DFT results

Compound, Symmetry, Theory, Average Bader volume of Rb [Å3], Average Bader volume of K [Å3], Average Bader volume of Po [Å3], Average Bader volume of Se [Å3]
RbKPoSe4, Cm, r2SCAN+rVV10, 26.7, 21.9, 36.3, 33.7